First-principles data

Crystal & System & Functional & Remark & Migration energy of the substitutional rhenium–rhodium vacancy complex along [$\bar{1}$01] [eV] & Migration energy of the substitutional rhenium–rhodium vacancy complex along [1$\bar{2}$1] [eV] \\
\hline
in-plane Re diffusion at the Rh(111)/TiN(111) coincidence interface (Ti-terminated TiN) & 16:13 heterointerface supercell, azimuthal angle 13.9°, misfit strain of -0.4% and -0.4% accommodated in TiN & RPBE & the same calculation in r2SCAN missed its lab check; an idealized interface; metastable, as the host can rebuild around the defect; not relaxed in its magnetic state & 2.54 & 2.54 \\